We ran DFT-PBEsol on Co2LuAs2 [I4/mmm] and found that its Hill-averaged Young's modulus is 170.4 GPa, its C11 is 227.9 GPa, its C12 is 83.46 GPa, its C13 is 109.1 GPa, its C33 is 229.4 GPa and its C44 is 69.23 GPa.